Computed values

r2SCAN run on Mg4InGa2 (space group R-3m) finished: E_f = -0.08 eV per atom
r2SCAN run on La12Co5Au (space group C2/m) finished: E_f = -0.06 eV per atom